Computed values

r²SCAN run on AlAg3Y4 (Pmm2, No. 25) finished: average QTAIM atomic volume of Y = 18.3 Å3, average QTAIM atomic volume of Ag = 31.4 Å3, average QTAIM atomic volume of Al = 30.3 Å3